DFT results

formula & space group & case & functional & elastic constant C44 [GPa] & Hill-averaged Poisson ratio & polycrystalline longitudinal sound velocity [km/s] & isotropic aggregate VS [km/s] & Debye temperature derived from elastic moduli [K] \\
\hline
In4PSb3 & I-42m & on the lattice of In4AsSb3 & GGA-PBEsol & 28.96 & 0.272 & 3.644 & 2.038 & 210.7 \\
rhombohedral Mo₃HfC₂N₂ & R-3m & - & PET-OMat-S (machine-learned potential) & 108.8 & 0.383 & 6.337 & 2.757 & 419.9 \\